Calculated properties

With r2SCAN, we obtain for Ag4AsPSe6 (010) [Cm] an E_vac − E_VBM of 5.51 eV. With r2SCAN, we obtain for Ca3Hg3Sb4 [P2_1/m] a formation enthalpy of -0.62 eV per atom.